Simulation summary

YMgAu2Ga2 in P-3m1 by DFT (r2SCAN) -> plasma frequency 5.72 eV, rms Fermi velocity 7.30 ×10⁵ m/s, resistivity times mean free path 11.6 ×10⁻¹⁶ Ω m², lowest plasma frequency 5.09 eV, highest plasma frequency 6.02 eV, resistivity times mean free path along best axis 10.8 ×10⁻¹⁶ Ω m²